Calculated properties

We ran r2SCAN+U+rVV10 on Na6NiBr6Cl2 [Fm-3m] and found that its electron density of states mass is 5.0 m_e, its effective density of conduction states at 300 K is 2.8e+20 per cm³, its distance to the next conduction band of its spin is 0.01 eV, its hole mass is 2.8 m_e, its hole density of states mass is 3.4 m_e and its effective density of valence states at 300 K is 1.5e+20 per cm³.

We ran r2SCAN+rVV10 on C₇H₁₃N₃O₅ [P2₁, No. 4] and found that its electron density of states mass is 13 m_e, its effective density of conduction states at 300 K is 1.2e+21 per cm³, its distance to the next conduction band is 0.00 eV, its hole mass is 14 m_e, its hole density of states mass is 9.7 m_e and its effective density of valence states at 300 K is 7.5e+20 per cm³.

When Pb₂Cu₂Cl₇ (lead copper chloride) [C2/m, No. 12] is calculated with r2SCAN+rVV10, the electron density of states mass is 2.6 m_e, the effective density of conduction states at 300 K is 1e+20 per cm³, the distance to the next conduction band of its spin is 2.65 eV, the distance to the conduction bottom of the other spin is 2.61 eV, the hole mass is 4.4 m_e and the hole density of states mass is 3.9 m_e.

We ran r2SCAN+rVV10 on LaBiSe₃ (lanthanum bismuth selenide) [P2₁/m, No. 11] and found that its electron density of states mass is 1.1 m_e, its effective density of conduction states at 300 K is 2.9e+19 per cm³, its distance to the next conduction band is 0.37 eV, its hole mass is 1.0 m_e, its hole density of states mass is 2.6 m_e and its effective density of valence states at 300 K is 1e+20 per cm³.

We ran r2SCAN+U+rVV10 on Na2MnBr2Cl2 [Cmmm] and found that its electron density of states mass is 5.2 m_e, its effective density of conduction states at 300 K is 3e+20 per cm³, its distance to the next conduction band of its spin is 0.34 eV, its hole mass is 1.5 m_e, its hole density of states mass is 5.8 m_e and its effective density of valence states at 300 K is 3.5e+20 per cm³.

When La₉Sb₁₆Br₃ [P6₃/m, No. 176] is calculated with r2SCAN+rVV10, the electron density of states mass is 1.3 m_e, the effective density of conduction states at 300 K is 3.8e+19 per cm³, the distance to the next conduction band is 0.00 eV, the hole mass is 1.0 m_e, the hole density of states mass is 2.1 m_e and the effective density of valence states at 300 K is 7.4e+19 per cm³.

When Na2CdGe2Se6 [Cc] is calculated with r2SCAN+rVV10, the electron density of states mass is 1.2 m_e, the effective density of conduction states at 300 K is 3.3e+19 per cm³, the distance to the next conduction band is 0.00 eV, the hole mass is 1.3 m_e, the hole density of states mass is 1.4 m_e and the effective density of valence states at 300 K is 4e+19 per cm³.

When C₁₉H₃₁ClN₂O [P1, No. 1] is calculated with r2SCAN+rVV10, the electron density of states mass is 9.5 m_e, the effective density of conduction states at 300 K is 7.4e+20 per cm³, the distance to the next conduction band is 0.11 eV, the hole mass is 24 m_e, the hole density of states mass is 11 m_e and the effective density of valence states at 300 K is 8.9e+20 per cm³.

We ran r2SCAN+rVV10 on Ba₂AuP₃ (barium gold phosphide) [P2₁/c, No. 14] and found that its electron density of states mass is 1.3 m_e, its effective density of conduction states at 300 K is 3.9e+19 per cm³, its distance to the next conduction band is 0.00 eV, its hole mass is 0.51 m_e, its hole density of states mass is 0.94 m_e and its effective density of valence states at 300 K is 2.3e+19 per cm³.

We ran r2SCAN+rVV10 on NaLiZn₂Cl₆ (sodium lithium zinc chloride) [C2/c, No. 15] and found that its electron density of states mass is 0.48 m_e, its effective density of conduction states at 300 K is 8.2e+18 per cm³, its distance to the next conduction band is 0.91 eV, its hole mass is 2.2 m_e, its hole density of states mass is 5.3 m_e and its effective density of valence states at 300 K is 3e+20 per cm³.

When CmSiS₃ [P2₁/c, No. 14] is calculated with r²SCAN, the electron density of states mass is 12 m_e, the effective density of conduction states at 300 K is 1.1e+21 per cm³, the distance to the next conduction band of its spin is 0.00 eV, the distance to the conduction bottom of the other spin is 0.41 eV, the hole mass is 1.2 m_e and the hole density of states mass is 0.88 m_e.

We ran r2SCAN+rVV10 on Rb₂GdYTe₄ (rubidium gadolinium yttrium telluride) [P3̄m1, No. 164] and found that its electron density of states mass is 1.1 m_e, its effective density of conduction states at 300 K is 2.9e+19 per cm³, its distance to the next conduction band of its spin is 0.01 eV, its hole mass is 0.68 m_e, its hole density of states mass is 1.9 m_e and its effective density of valence states at 300 K is 6.8e+19 per cm³.

We ran r²SCAN on LiCe2ScS5 [Cmc21] and found that its electron density of states mass is 0.54 m_e, its effective density of conduction states at 300 K is 1e+19 per cm³, its distance to the next conduction band of its spin is 0.44 eV, its distance to the conduction bottom of the other spin is 0.05 eV, its hole mass is 26 m_e and its hole density of states mass is 8.5 m_e.

We ran r2SCAN+rVV10 on Rb2NaHoCl6 [I4/m] and found that its electron density of states mass is 4.4 m_e, its effective density of conduction states at 300 K is 2.3e+20 per cm³, its distance to the next conduction band is 0.00 eV, its hole mass is 3.4 m_e, its hole density of states mass is 9.6 m_e and its effective density of valence states at 300 K is 7.4e+20 per cm³.

We ran r2SCAN+rVV10 on ordered Rb₀.₅K₁.₅S [P4̄m2, No. 115] and found that its electron density of states mass is 0.37 m_e, its effective density of conduction states at 300 K is 5.6e+18 per cm³, its distance to the next conduction band is 0.85 eV, its hole mass is 6.5 m_e, its hole density of states mass is 6.0 m_e and its effective density of valence states at 300 K is 3.7e+20 per cm³.

When NdZnPO [R3̄m, No. 166] is calculated with r²SCAN, the electron density of states mass is 2.7 m_e, the effective density of conduction states at 300 K is 1.1e+20 per cm³, the distance to the next conduction band is 0.52 eV, the hole mass is 0.50 m_e, the hole density of states mass is 1.3 m_e and the effective density of valence states at 300 K is 3.7e+19 per cm³.